Computed values

Within HSE06@PBE, ordered Mg0.25Zn0.75Cl2 in No. 71 is found to have a calculated minimum direct band gap of 4.397 eV.

Within B3LYP, F2Pb in No. 19 (+6.75% [100]/[010] shear strain) is found to have a calculated minimum direct band gap of 5.921 eV. As measured, unstrained F2Pb (CaF2 type, Fm-3m) has a band gap of 5.0 eV (approximate).

2H-CSi in No. 186 (ε_biax = +0.75% in the (0001) plane) was studied in PBE0, where its calculated minimum direct band gap equals 5.647 eV. Experimentally, unstrained CSi (3C, F-43m) has a smallest direct gap of 6.0 eV (298 K).

Within WC, ordered Sc0.5In0.5N in No. 166 (ε_biax = -1.2% in the (0001) plane) is found to have a calculated minimum direct band gap of 2.457 eV.